Sr2CN2H2 in P-3m1, No. 164
functional: PET-OMat-S (machine-learned potential)
stiffness matrix element C44: 14.21 GPa
VRH Poisson's ratio: 0.287
vL (polycrystal): 4.912 km/s
polycrystalline transverse sound velocity: 2.684 km/s
ΘD (elastic): 345.4 K

NaAg2TlSe2 in P-3m1, No. 164
functional: PBEsol
stiffness matrix element C44: 14.49 GPa
VRH Poisson's ratio: 0.324
vL (polycrystal): 2.851 km/s
polycrystalline transverse sound velocity: 1.455 km/s
ΘD (elastic): 169.7 K

Ti2CoAl3 in R-3m
functional: SevenNet-l3i5 (machine-learned potential)
stiffness matrix element C44: 69.11 GPa
VRH Poisson's ratio: 0.277
vL (polycrystal): 7.078 km/s
polycrystalline transverse sound velocity: 3.932 km/s
ΘD (elastic): 531.7 K

Mn6AlGe in P-6m2, No. 187
functional: PBEsol
remark: not the ground state
stiffness matrix element C44: 32.22 GPa
maximum local spin moment: 1.322 μB